formula	method	remark	result
P6₃/mmc BN (0001) on Pnma ThS₂ (100), lattice match 2	r²SCAN+rVV10	-	work of interfacial separation 0.256 J/m2; shortest interatomic distance across the interface 3.20 Å; dipole potential step across the interface -0.269 eV
Imma Zn₂SnO₄ (001) [spinel (100)] grown on Fm3̄m PbS (100)	r²SCAN+rVV10 with HSE06 band edges	-	VBO (Zn₂SnO₄ relative to PbS) -2.21 eV; CBO (Zn₂SnO₄ relative to PbS) 0.159 eV
bilayer with TeO₂ on top of SnS₂	r²SCAN+rVV10 with HSE06 band edges	this method failed a lab check: barrier for holes	VBO (SnS₂ relative to TeO₂) -0.760 eV
P6₃/mmc Ti₃Al (0001) on P3̄m1 MgBr₂ (0001)	r²SCAN+rVV10	-	shortest interatomic distance across the interface 3.33 Å; dipole potential step across the interface 1.04 eV